First-principles data

CCSD(T)//PBE0-D3(BJ) run on gas-phase reaction Ge(NMe2)(OH)3 → Ge(OH)3 + NMe2 (remark: not checked against measurements) finished: bond strength as the dissociation enthalpy at T = 298 K = 333.2 kJ/mol
r²SCAN+rVV10 run on SiCl4 adsorbed on bare WC(0001), ending in W, coverage 1.14 per nm², intact (remark: at best metastable, as a reacted form is lower in r2SCAN+rVV10) finished: adsorbate net charge from Bader analysis = -0.17 e, work function shift upon adsorption = -1.05 eV
r²SCAN + spin-orbit coupling + Boltzmann transport with a constant mean free path run on Sr3In4Pb (Cmcm), r2SCAN structure, axes a < b < c (remark: the same calculation in r2SCAN missed its lab check; the mean Hall coefficient's sign depends on the scattering that is assumed; so anisotropic that a polycrystal's value can lie far from the mean) finished: ordinary low-field Hall coefficient R_H for B ∥ a at 295 K (negative for electrons) = -48.6 ×10⁻¹⁰ m³/C, weak-field ordinary Hall coefficient at 295 K with the magnetic field along the b axis = -13.0 ×10⁻¹⁰ m³/C, R_H (ordinary, B → 0, B ∥ c, T = 295 K, negative if electron-like) = 31.4 ×10⁻¹⁰ m³/C, orientation-averaged normal Hall coefficient at 295 K (low field, negative for n-type conduction) = -10.1 ×10⁻¹⁰ m³/C
PBEsol on r²SCAN geometries run on HfN (Fm-3m), dissolved Al, rich limits set by the pure elements or spontaneous vacancies, ignoring other compounds (remark: the same calculation in r2SCAN missed its lab check) finished: equilibrium E_a for Hf-vacancy-assisted diffusion from the ground-state site, Hf-rich = 6.11 eV, activation energy for N-vacancy-mediated diffusion at equilibrium under Hf-rich conditions, referenced to the most stable site = 5.89 eV, activation energy for Hf-vacancy-mediated diffusion at equilibrium under N-rich conditions, referenced to the most stable site = 4.21 eV, equilibrium E_a for N-vacancy-assisted diffusion from the ground-state site, N-rich = 11.58 eV
B2GP-PLYP-D3(BJ)//ωB97X-D3(BJ) run on gaseous CrO2I2, name: diiododioxochromium (remark: not checked against measurements; the double hybrid and the other functionals disagree; spin-contaminated) finished: adiabatic ionization energy (rearranged cation) = 11.00 eV, EA_adiab = 1.06 eV
CCSD(T)//ωB97X-D3(BJ) run on gas-phase ion-pair process e⁻ + AlH(OSiH3) → AlH⁺ + SiH3O⁻ + e⁻ (remark: not checked against measurements) finished: thermochemical onset at 0 K = 9.37 eV
CCSD(T)-corrected RPA+rSE//r²SCAN+rVV10 run on HfCl4 adsorbed on H-terminated Si(110), with one H on each top Si atom, molecular adsorption, coverage 0.80 nm⁻² (remark: not checked against measurements) finished: E_ad (negative values indicate attraction to the surface) = -0.39 eV
r²SCAN+rVV10 run on clean GaAs(001)-β2(2×4), reaction 2 As (top layer) → As2(g) + a dimer vacancy (desorption of a group V dimer) at the two atoms of one dimer (bare As and bare As), at a top dimer, A_cell = 2.55 nm² (remark: not checked against measurements; for the first to leave a perfect terrace) finished: ΔE to the non-interacting products (reaction energy) = 3.56 eV
r²SCAN-D4//ωB97X-D3(BJ) run on gas-phase protolysis Ni(CH2CHCH2)Cp + HCOOH → Ni(CH2CHCH2)(HCOO) + CpH (remark: the same calculation in ωB97M-V missed its lab check on transition metals' reaction enthalpies) finished: heat of reaction ΔH at 298 K = 40.1 kJ/mol
TASK run on near-interfacial H_i defect in an a-Al2O3/a-InGa3Zn2O8 stack, 0.6 Å from interface 1 in a-InGa3Zn2O8, bonded to 1 O for q = +1 and to 1 Ga + 1 Zn for q = -1 (remark: one site in one model; one charge is only metastable; the H stays a proton, with its electrons on the stack's own atoms; not converged with the cell's size; the same calculation in HSE06 missed its lab check) finished: (+1/0) charge transition level above the a-InGa3Zn2O8 VBM = 4.99 eV
rev-vdW-DF2 run on adlayer of MoCp on Si-terminated tetragonal MoSi2(112), lateral cell area: 1.24 nm² finished: Φ(θ = 0.8 nm⁻²) = 3.98 eV, average Bader charge per adsorbate at a coverage of 0.8 nm⁻² = 0.24 e, Φ(θ = 1.6 nm⁻²) = 3.69 eV, average Bader charge per adsorbate at a coverage of 1.6 nm⁻² = 0.19 e, Φ(θ = 2.4 nm⁻²) = 3.71 eV, average Bader charge per adsorbate at a coverage of 2.4 nm⁻² = 0.14 e
scalar-relativistic r²SCAN run on isolated system of one neutral sodium atom and one neutral lanthanum atom, lowest-energy spin-unrestricted solution found finished: S² expectation value at an internuclear distance of 1.8 Å = 2.06, S² expectation value at an internuclear distance of 2 Å = 2.13, S² expectation value at an internuclear distance of 2.2 Å = 2.20, S² expectation value at an internuclear distance of 2.4 Å = 2.26, S² expectation value at an internuclear distance of 2.6 Å = 2.25, S² expectation value at an internuclear distance of 2.8 Å = 2.17
ωB97M-V/SMD//B3LYP-D4 run on first transition state in the aqueous cleavage of the Si-N bond of Si(NHSiH3)3-NH2 (a cluster model of silicon nitride) by F⁻, 3 further explicit waters, etchant at 1 mol/L, associative path; at this point: Si-F forms finished: Si-N Wiberg bond order (bond to the leaving group) = 0.73, central Si atomic charge (IAO) = 1.72 e, charge of the departing N atom in the intrinsic atomic orbital basis = -0.99 e, Wiberg index of the developing Si···F bond = 0.20
LAK + Boltzmann transport with a constant mean free path run on Li2ZnSi (P63/mmc), r2SCAN structure (remark: the same calculation in r2SCAN missed its lab check; so anisotropic that a polycrystal's value can lie far from the mean) finished: apparent carrier conc. n_Hall at 295 K (from magnitude of avg. R_H) = 0.930 ×10²² cm⁻³, Hall-effect mobility at 295 K per nm of carrier mean free path = 1.35 cm²/Vs
LAK on r²SCAN geometries run on amorphous indium gallium zinc oxide with an atomic ratio of In:Ga:Zn = 2:3:1, In atom (bonded to 4 O at 2.05 to 2.07 Å), quenched, defect-free, sample ID 2 (remark: such values missed their lab check, which had only other elements; a learned potential made the glass) finished: ¹¹⁵In C_Q = -188 MHz
ωB97X-D3(BJ) run on gaseous Be(OH)⁻, singlet, anion of: hydroxoberyllium finished: R_Be–O = 1.476 Å
RPBE//rev-vdW-DF2 run on TiCl2 adsorbed on the N/Ti-terminated TiN(100) surface (remark: the same calculation in rev-vdW-DF2 missed its lab check) finished: E_form (ref. Ti(s), HCl(g), H2(g)) = -2.83 eV
transition-state theory on rev-vdW-DF2//r²SCAN+rVV10 run on amorphous TiO2 with 4.1 OH per nm², carrying the product of O-H* + Ru(tmm)(CO)3 → O-Ru(CO)3(tmm·H)*, reaction Ru(CO)3(tmm·H)* + H2 → RuH(CO)3(tmm·H)* + H* (with that H on an atom that held the fragment, and then RuC7H8O3 leaves to the gas), 1.46 nm² cell, gas at 10 Pa (remark: not checked against measurements; a lower path may exist; an upper limit; one patch of a glass that a learned potential made) finished: log10 of the site-normalized net reaction rate in s⁻¹ at 150 °C, with competing channels neglected = -11.3, log10 of the site-normalized net reaction rate in s⁻¹ at 250 °C, with competing channels neglected = -8.5, log10 of the site-normalized net reaction rate in s⁻¹ at 350 °C, with competing channels neglected = -6.6, log10 of the site-normalized net reaction rate in s⁻¹ at 450 °C, with competing channels neglected = -5.2
r²SCAN+rVV10 on rescaled rev-vdW-DF2 geometries run on single phosphorus solute atom on a substitutional site 4.4 Å below the (110) surface of tungsten (remark: the same calculation in rev-vdW-DF2 missed its lab check on pure metals) finished: substitution energy of P for W (P referenced to gas-phase PH3 minus 3/2 H2, W to solid W) = 1.35 eV
HSE06 on r²SCAN geometries run on amorphous In-Ga-Zn oxide (In:Ga:Zn = 3:1:1), O atom (bonded to 4 In; 3.50 Å from the defect) at interstitial H (charge +1; as a hydroxyl; nearest metals In at 2.5 Å, Ga at 2.6 Å, In at 2.7 Å, In at 2.7 Å and In at 2.8 Å) (remark: such values missed their lab check; a learned potential made the glass) finished: ¹⁷O quadrupole coupling constant (C_Q) = 2.43 MHz
detailed balance with unit sticking on r²SCAN+rVV10//rev-vdW-DF2 run on Ru(10-15) with adsorbed CH3C(O)NCH2 (remark: the same calculation in rev-vdW-DF2 missed its lab check on binding energies) finished: log10 k_des(200 °C) in s⁻¹ = -19.2, log10 k_des(300 °C) in s⁻¹ = -12.6, log10 k_des(400 °C) in s⁻¹ = -8.1
r²SCAN run on γ-ZrNiH3, structure optimized with r2SCAN, axes chosen so that b > c > a finished: average Fermi velocity = 4.65 ×10⁵ m/s
r²SCAN run on zinc-blende SiGe (F-43m), B on Si's site next to a vacancy of Si, an ordered alloy, charge -1, Cs symmetry, local vibrational mode: the highest of 3, mainly a stretch of Ge-B (remark: a nearby empty level may soften the modes too much; another spin is lower in r2SCAN) finished: ¹¹B→¹⁰B isotope shift of the harmonic frequency for the defect's B atom = 25.5 cm⁻¹
r²SCAN+rVV10//rev-vdW-DF2 run on elementary step SiH_ad → H_ad + Si_ad on the Mo(110) surface in the presence of 7.1 coadsorbed SiCl per nm², lateral cell area: 1.12 nm² (remark: not checked against measurements) finished: reaction energy for separately adsorbed reactants and products = 0.78 eV